Task: estimate the PBEsol result for Zr4AgZn in P4/mmm.
Answer: formation energy -0.16 eV/atom

Q: What does SG4 give for Cd<sub>3</sub>Be<sub>2</sub>S<sub>4</sub>Se in R3m?
A: The formation energy is -0.57 eV/atom.

Q: What does RPA@r2SCAN give for AuCu<sub>4</sub>Sn in F-43m (remark: doubtful: it includes the strain energy of another functional's geometry)?
A: The formation energy is -0.01 eV/atom.

Q: What does PET-OMAD-S (machine-learned potential) give for MgZn<sub>5</sub>Se<sub>6</sub> in P3m1?
A: The formation energy is -0.75 eV/atom.